DFT results

Rh7Al3 (No. 12) by r2SCAN => Fermi-level DOS projected onto Rh 4d orbitals (per eV per Rh atom) 0.74, Fermi-level DOS projected onto Al 3p orbitals (per eV per Al atom) 0.11
Hf4CoGe (No. 124) by r2SCAN => principal EFG component Vzz at the Hf site 12.2 ×10²¹ V/m², Hf-site field-gradient asymmetry parameter 0.13, Hf quadrupolar coupling constant CQ (absolute value) 996 MHz, highest ν_NQR(Hf) 213 MHz, principal EFG component Vzz at the Co site -1.47 ×10²¹ V/m², Co-site field-gradient asymmetry parameter 0.00